crystal	symmetry	method	average volume per atom [Å³ per atom]
Ta3NbN4Br4	P3m1	LDA	16.5
HfSiO	P4/nmm	PBEsol	12.7